Computed values

| Crystal | Theory | Mean Bader charge of Ir [e] | Mean Bader charge of Ru [e] |
|---|---|---|---|
| random hcp Ru0.833Ir0.167 alloy | r2SCAN | -0.35 | 0.07 |